First-principles data

Q: What does DFT-PBEsol give for Sc2Ti2O7 (space group Fd-3m, cubic) (under 16 GPa pressure)?
A: The theoretical smallest direct gap is 2.148 eV.